When a stack of α-In2Se3 (fourfold side down), α-In2Se3 (fourfold side up) and α-In2Se3 (fourfold side down) (bottom to top) in AbBcA CbAaC BcCaB stacking (sites lettered from the bottom, anions in capitals) is calculated with r²SCAN+rVV10 (remark: not checked against measurements), the layer 2 character of the conduction-band minimum (bottom layer = 1) is 46 % and the layer 3 character of the conduction-band minimum (bottom layer = 1) is 39 %. When the reaction Ti(NH2)Br* → Ti(HBr)(NH)* on N/Ti-terminated TiN(100) is calculated with r²SCAN+rVV10//rev-vdW-DF2 (remark: this method puts whole depositions too far uphill), the reaction energy for separately adsorbed reactants and products is 3.22 eV. We ran r²SCAN-D4//ωB97X-D3(BJ) on the gas-phase dissociative ionization e⁻ + RhCp(CO)(py) → RhCp(CO)⁺ + pyridine + 2 e⁻ (py: pyridine) (remark: not checked against measurements) and found that its thermochemical threshold Eth(0 K) is 8.44 eV. We ran rev-vdW-DF2 on C on Te's site in free-standing monolayer GaTe (remark: not checked against measurements) and found that its formation energy when neutral (from graphite and solid Te) is 3.74 eV.